Simulation summary

- (11-20) intermetallic Ag₅Cu surface (P-3m1, trigonal), film 8.5 angstroms in thickness: HSE06 calculated band-gap energy 0.00 eV
- barium uranium copper sulfide (Ba₂UCu₂S₅) (C2/m, monoclinic): r2SCAN largest local magnetic moment (spin contribution) 2.076 μ_B
- Mg₂Al₂S₃Te₂ (P-3m1, trigonal): LDA directional harmonic mean hole mass ⟨1/mh*⟩⁻¹ 0.353 m_0
- lutetium aluminum gallium carbide (Lu₂AlGaC₂) (Pm, monoclinic): PBEsol bulk modulus B 115 GPa
- aluminum germanide (Al₆Ge₅) (R-3c, rhombohedral), magnesium-on-germanium substitution (Mg_Ge) (4-fold site), 1 in every 20 substituted: mBEEF (remark: doubtful: it includes the strain energy of another functional's geometry) substitution energy 1.92 eV
- Ta2VC2Si (I4mm), neutral Si-on-Ta antisite (5-fold site), 30-atom cell, from the pure elements: r2SCAN formation energy 3.68 eV
- (001) intermetallic HfZrGa₂ surface (I-4m2, tetragonal), film 10.1 angstroms in thickness: r2SCAN mean nearest-neighbour distance 2.674 angstrom, height difference between the highest and lowest nuclei in the film 7.581 angstrom, smallest interatomic separation 2.585 angstrom
- intermetallic PdNi₄, (110) film, around 9 Å thick, {100} surface in the parent cubic setting, substitutional Fe on the outermost Pd sites: PBEsol net magnetization 0.82 μB per atom
- Sc₁₀SbAs₇Se₂ (Pm, monoclinic): HSE06 electronic density of states near the Fermi level (within about 0.4 eV) 0.208 states/eV per atom, ΔH_mix relative to Sc₅Sb₄Se (I4/m) and Sc₅As₄Se (I4/m) 13.48 meV/atom
- (001) sodium copper trifluoride surface (Pnma, orthorhombic), film 5.4 angstroms in thickness: r2SCAN (remark: doubtful: two programs disagree under PBEsol) net magnetization 0.20 μB per atom
- SbAsO₃ (P2₁/c, monoclinic): TM (remark: doubtful: it includes the strain energy of another functional's geometry) enthalpy of formation -1.36 eV atom⁻¹
- (110) intermetallic MoAl surface (Fd-3m, cubic), film 6.5 angstroms in thickness: PBEsol surface energy per unit area 2.32 J m⁻²
- (100) intermetallic RuAl₂ surface (Fddd, orthorhombic), film 8.2 angstroms in thickness: PBEsol work function Φ 4.63 eV
- (11-20) Cd₄Se₃Te surface (R3m, rhombohedral), film 10.9 angstroms in thickness: HISS calculated band-gap energy 2.23 eV
- manganese hafnium tungsten oxide (Mn₂HfWO₈) (Cmmm, orthorhombic): r2SCAN (remark: not the ground state) largest local magnetic moment (spin contribution) 3.704 μ_B
- intermetallic Rh₂CoAl₄ (P4/mmm, tetragonal), nickel-on-rhodium substitution (Ni_Rh) (site 1 of 2), 1 in every 8 substituted: r2SCAN electronic density of states near the Fermi level (within about 0.4 eV) 0.344 states/eV per atom, spin polarization near EF 32.67 %, total spin moment ms of the cell 3.25 μ_B, largest local magnetic moment (spin contribution) 1.038 μ_B
- BaGaAl (P4/nmm), (100) surface, 4.4 Å film: rSCAN valence band maximum below the vacuum level 2.83 eV
- intermetallic Mo₂IrRh (Pmm2, orthorhombic), neutral molybdenum-on-rhodium antisite (Mo_Rh), 32-atom simulation cell, with respect to the elemental phases: HSE06 (remark: doubtful: it includes the strain energy of another functional's geometry) formation energy 1.78 eV
- TaMoReSe6 (Cm): r2SCAN+D3(BJ) directional harmonic mean hole mass ⟨1/mh*⟩⁻¹ 1.155 m_0
- intermetallic CeIrIn₅ (P4/mmm, tetragonal): PBEsol+SOC electronic density of states near the Fermi level (within about 0.4 eV) 1.093 states/eV per atom, largest local magnetic moment (spin contribution) 0.514 μ_B, maximum absolute site-resolved orbital moment m_orb 0.367 μ_B
- TaNbPd10Ag4 (Cmmm): MACE-MPA-0 (machine-learned potential) bulk modulus B 142 GPa
- (010) intermetallic NbMoAl₆ surface (C2/m, monoclinic), film 9.7 angstroms in thickness: PBEsol net magnetization 0.00 μB per atom
- (100) magnesium sulfide surface (P4₂/mnm, tetragonal), film 10.2 angstroms in thickness: r2SCAN surface energy per unit area 0.48 J m⁻²
- (10-10) Na₆OTe₂ surface (P-3m1, trigonal), film 5.9 angstroms in thickness: r2SCAN+D4 valence band maximum below the vacuum level 4.69 eV
- Ta5Mo (P-3m1), (10-10) surface, 8.0 Å film: PBEsol surface energy per unit area 3.11 J m⁻²
- intermetallic RuRhAl₄ (Cmmm, orthorhombic): PBEsol (remark: doubtful: it relaxed to a cell whose proportions differ from the given one's by over 8%) electronic density of states near the Fermi level (within about 0.4 eV) 0.426 states/eV per atom, ΔH_mix relative to RuAl₂ (I4/mmm) and RhAl₂ (I4/mmm) 29.22 meV/atom
- (100) intermetallic BaCuBi surface (I4₁md, tetragonal), film 9.4 angstroms in thickness: HISS (remark: doubtful: it includes the strain energy of another functional's geometry) surface energy per unit area 0.76 J m⁻²
- (10-10) intermetallic YCoGa surface (P-62m, hexagonal), film 11.9 angstroms in thickness: r2SCAN surface energy per unit area 1.60 J m⁻²
- Fe2GeO5 (Cmcm): HSE12 net magnetization 1.25 μB per atom
- rubidium rhenium iodide (Rb₂ReI₆) (Fm-3m, cubic), (111) surface plane, film 6.5 angstroms in thickness: LDA (remark: not the ground state) largest local magnetic moment (spin contribution) 1.951 μ_B
- (100) intermetallic Zn₂InAl₂ surface (I4/mmm, tetragonal), film 7.9 angstroms in thickness: PBEsol surface energy per unit area 0.95 J m⁻²
- W₃ReSSe₇ (P1, triclinic), scandium-on-tungsten substitution (Sc_W) (next to 2 S and 4 Se), 1 in every 6 substituted: r2SCAN+D3(BJ) electronic density of states near the Fermi level (within about 0.4 eV) 0.379 states/eV per atom